First-principles data

| Compound | System | Method | Remark | ΔH(298 K) relative to separated reactants [kJ mol⁻¹] |
|---|---|---|---|---|
| gas-phase adduct of AlH(CH3)2 with SiH2Cl2 preceding the silylation step that forms AlH(SiHCl2)(CH3) and CH4 | singlet spin state | PBE0-D3(BJ)//ωB97X-D3(BJ) | not checked against measurements | -36.4 |
| product complex of the gas-phase protolysis Ir(MeCp)(chd) + CH3OH → Ir(CH3O)(chd) + MeCpH | singlet; MeCpH: 1-methylcyclopentadiene, chd: 1,3-cyclohexadiene | r2SCAN-D4//ωB97X-D3(BJ) | not checked against measurements | 53.6 |